Calculated properties

Within BEEF-vdW, GaCuPdIr (F$\bar{4}$3m) is found to have a DOS near E$_{F}$ (about ±0.2 eV) of 0.345 states/eV per atom and a mean Fermi speed of 5.741 10⁵ m/s.

Within PET-OMat-S (machine-learned potential), a neutral Au-on-Cu antisite defect in SnAuCu (F$\bar{4}$3m) (relative to the pure elements, supercell of 24 atoms) is found to have a formation energy of 0.0 eV.

The (100) surface of LaCuNiGe2 (I-4m2) (4.2 Å film) was studied in DFT (r2SCAN), where its γ$_{surf}$ equals 1.3 J/m^2.

Within DFT-PBEsol, GaIn$_{3}$Te$_{3}$Se (P1) is found to have a calculated VBM–CBM gap of 0.0 eV.

A neutral Ti vacancy in VTi$_{2}$Zr$_{2}$N$_{5}$ (R$\bar{3}$m) (relative to the pure elements, supercell of 40 atoms) was studied in DFT-PBEsol, where its formation energy equals 3.7 eV.

A S-on-O substitution (6-fold site) in SnMg$_{6}$O$_{8}$ (Fm$\bar{3}$m) (x_S = 12.5%) was studied in DFT-PBEsol, where its calculated maximum bandgap in the neighbourhood of the Fermi energy equals 2.881 eV and its calculated electronic gap between occupied and empty levels equals 2.881 eV.

Within hybrid DFT (HSE06), the (11$\bar{2}$0) surface plane of AlTi$_{4}$GeN$_{2}$ (P$\bar{6}$m2) (film 6.0 angstroms in thickness) is found to have a vacuum work function of 3.5 eV.

Within DFT (LDA), a Te-on-Se substitution (site 7 of 7) in PtSn$_{3}$SSe$_{7}$ (P1) (substitution level 1/14) (remark: doubtful: it includes the strain energy of another functional's geometry) is found to have an energy of substitution of 0.6 eV.

Within DFT (r2SCAN), a Ta-on-vanadium substitution in V$_{3}$Te (Pm$\bar{3}$n) (substitution level 1/24) is found to have an energy of substitution of 0.6 eV.

Within DFT-PBEsol, a Fe-on-Pt substitution in NiPtRh$_{2}$ (P4/mmm) (substitution level 1/8) is found to have a DOS near E$_{F}$ (about ±0.4 eV) of 1.421 states/eV per atom, a total magnetic moment per cell of 15.63 Bohr magnetons and a highest spin magnetic moment among all atomic sites of 2.744 Bohr magnetons.

Within hybrid DFT (HSE06), the (010) surface of P4N6O (Pnnm) (3.4 Å film) is found to have an E$_{vac}$ − E$_{CBM}$ of 4.5 eV.

The (100) surface of IrB (P4/nmm) (4.3 Å film) was studied in HISS (remark: doubtful), where its DOS near E$_{F}$ (about ±0.2 eV) equals 0.384 states/eV per atom.

Within DFT (r2SCAN), BiLaCs$_{2}$Se$_{4}$ (P2/m) is found to have a bulk modulus of 34 GPa.

An In-on-Mn substitution in SnCo$_{2}$Mn (Fm$\bar{3}$m) (substitution level 1/8) was studied in DFT (r2SCAN), where its unit-cell edge length a equals 5.991 Å, its avg. dopant–NN distance (8 neighbors) equals 2.627 Å and its lattice volume change on a per-atom basis equals 2.066 %.

Within DFT (r2SCAN), Li2BaSiTe4 (I-42m) is found to have a calculated VBM–CBM gap of 1.1 eV.

Sb substituting for P (next to 3 Mo and 3 W) in TaW2MoP4 (P3m1) (1 in 16) was studied in DFT (r2SCAN), where its unit-cell edge length a equals 3.278 Å, its c-axis lattice parameter equals 12.98 Å, its avg. dopant–NN distance (6 neighbors) equals 2.631 Å and its lattice volume change on a per-atom basis equals 2.306 %.

Sr$_{3}$Ba$_{3}$S$_{2}$Te$_{2}$Se$_{2}$ (P2/m) was studied in DFT-PBEsol, where its v$_{L}$ (polycrystal) equals 3.924 km s⁻¹, its isotropic aggregate V$_{S}$ equals 2.252 km s⁻¹ and its θ$_{D}$ from elastic constants equals 230.2 K.

The (100) surface plane of AlNaSe$_{2}$ (I4/mcm) (film 15.1 angstroms in thickness) was studied in HISS (remark: doubtful: it includes the strain energy of another functional's geometry), where its γ$_{surf}$ equals 0.2 J/m^2.

MgSr$_{3}$C$_{8}$ (Cm) was studied in DFT (r2SCAN) (remark: doubtful: the cell and its end members may not have kept one structure), where its energy of mixing ΔE$_{mix}$ (reference states: MgC$_{2}$ and SrC$_{2}$, both in space group C2/m) equals 44.17 meV per atom.

Within PET-OMat-S (machine-learned potential), the (100) surface of CrIr2Rh (I4/mmm) (3.8 Å film) is found to have a γ$_{surf}$ of 2.7 J/m^2.

Within hybrid DFT (HSE06), the (101) surface plane of ZnMg$_{4}$Sr$_{5}$ (P4/mmm) (film 15.9 angstroms in thickness) is found to have a vacuum work function of 2.8 eV.

Ca$_{2}$SiTe$_{2}$Se$_{2}$ (Cmmm) was studied in DFT-PBEsol, where its bulk modulus equals 33 GPa.

NbV3Rh4In2 (Amm2) was studied in PET-MAD-S 1.6 (machine-learned potential), where its V/N equals 15 A^3/atom.

The (100) surface plane of ZnHg$_{2}$Cd$_{2}$Te$_{5}$ (I$\bar{4}$m2) (film 6.8 angstroms in thickness) was studied in hybrid DFT (HSE06), where its calculated VBM–CBM gap equals 1.6 eV.